1. NbTa2HfC4 (space group Cmmm), -3% uniaxial strain along [100]: DFT-LDA density of states within about 0.2 eV of the Fermi level 0.321 states/eV per atom
2. ordered Cd0.5Zn0.5Si0.5Ge0.5O3 (space group R3): DFT (PBEsol) electron effective mass 0.27 electron masses
3. InGaO3 (space group Cm), +1.6% uniaxial strain along [001], other dimensions held: HSE06@PBE calculated smallest direct gap 2.726 eV; vs measured: unstrained InGaO3 (β-Ga2O3 type, C2/m): band gap = 3.3 eV (approximate)
4. ordered Zn0.25Cd0.75S0.5Se0.5 (space group P3m1): HSE06@PBE calculated band gap 1.71 eV
5. Ba2BiTaO6 (space group P4/mmm), at 5 GPa: DFT (PBE) (remark: doubtful) density of states within about 0.2 eV of the Fermi level 0.089 states/eV per atom
6. ReTaTe4 (space group P-3m1), at 6 GPa: SCAN calculated band gap 0.00 eV
7. MoTa2C3 (space group C2/m), -0.75% uniaxial strain along [001]: PET-OMat-S (machine-learned potential) volume 10.9 Å³ per atom
8. CoNiMn2 (space group Pmm2): WC density of states within about 0.2 eV of the Fermi level 1.450 states/eV per atom, mean Fermi velocity 2.080 10⁵ m/s, largest spin moment on one atom 0.001 μB